DFT results

r2SCAN predicts that the Rb-Tl-Bi compound Rb3Tl3Bi2 (space group No. 63) has an energy of formation of -0.34 eV/atom.
r2SCAN predicts that Hf4Al3 (space group P6/mmm) has a net moment of 0.00 μB/atom.